Calculated properties

Task: estimate the harmonic transition-state theory on rev-vdW-DF2 result for HCl* + O* → OH* + Cl* on Mo(111) (remark: this method missed its lab check on barriers; no saddle, as the path falls straight to the products; a reactant or product has no intact minimum).
Answer: log10 of the reverse rate constant in s⁻¹ at 300 °C, per site at unit coverages -0.9